Computed values

tetragonal SnCd₂Cs₂Sb (P4mm)
functional: r2SCAN
magnetic moment: 0.00 Bohr magnetons per atom

CsTlH (R-3m)
functional: HSE06
magnetic moment: 0.00 Bohr magnetons per atom

orthorhombic AlReSi (Ibam)
functional: r2SCAN+rVV10
magnetic moment: 0.00 Bohr magnetons per atom

tetragonal Au₂Nb₃ (I4/mmm)
functional: r2SCAN
magnetic moment: 0.00 Bohr magnetons per atom

tetragonal Ir₂NpSi₂ (P4/nmm)
functional: r2SCAN
magnetic moment: 0.00 Bohr magnetons per atom

orthorhombic TiCs₂N₂ (Ibam)
functional: r2SCAN+rVV10
magnetic moment: 0.00 Bohr magnetons per atom

Li3CoNi3Al7 (R-3)
functional: r2SCAN
magnetic moment: 0.00 Bohr magnetons per atom

Zn2P2Se6 (R-3)
functional: rev-vdW-DF2
magnetic moment: 0.00 Bohr magnetons per atom

layered perovskite TiLaKO₄
functional: r2SCAN
magnetic moment: 0.00 Bohr magnetons per atom

cubic InCdPdCe (F4̄3m)
functional: PBE
magnetic moment: 0.00 Bohr magnetons per atom

NiAs-type AlP (P6₃/mmc)
functional: r2SCAN
magnetic moment: 0.00 Bohr magnetons per atom

trigonal GeBrCl (P3m1)
functional: r2SCAN+D4
magnetic moment: 0.00 Bohr magnetons per atom

IBr2Cl (Pmma)
functional: rev-vdW-DF2
magnetic moment: 0.00 Bohr magnetons per atom

orthorhombic Sn₂LiSe₃ (Immm)
functional: r2SCAN+rVV10
magnetic moment: 0.00 Bohr magnetons per atom

tetragonal AgYBa₂O₅ (P4/mmm)
functional: r2SCAN
magnetic moment: 0.00 Bohr magnetons per atom

tetragonal ZrSiO (P4/nmm)
functional: r2SCAN
magnetic moment: 0.00 Bohr magnetons per atom

cubic SnAuLu (F4̄3m)
functional: BEEF-vdW
magnetic moment: 0.00 Bohr magnetons per atom

orthorhombic NbLiCs₂O₄ (Cmc2₁)
functional: r2SCAN+rVV10
magnetic moment: 0.00 Bohr magnetons per atom

LaAg3Al2 (P6/mmm)
functional: r2SCAN
magnetic moment: 0.00 Bohr magnetons per atom

hurlbutite (CaBe₂P₂O₈)
functional: r2SCAN
magnetic moment: 0.00 Bohr magnetons per atom

Sn(NH3)2Br2 (Fmm2)
functional: r2SCAN+rVV10
magnetic moment: 0.00 Bohr magnetons per atom

rhombohedral Ti₅N₃S₂ (R3̄m)
functional: r2SCAN
magnetic moment: 0.00 Bohr magnetons per atom

cubic InHf₃C (Pm3̄m)
functional: PBEsol
magnetic moment: 0.00 Bohr magnetons per atom

orthorhombic Li₂NaAsS₄ (Pna2₁)
functional: r2SCAN
magnetic moment: 0.00 Bohr magnetons per atom